DFT results

According to hybrid DFT (HSE06), a near-interface Si vacancy at SiO2 on Si(001) (model 3) (4.8 Å into the Si from interface 2, Si coordination 4) (remark: one site in one model; the defect moves or rebonds away from this site; this method missed its lab check) has an isotropic hyperfine coupling constant A_iso of the 29Si nucleus with the most spin density, charge state -1 of -322.5 MHz.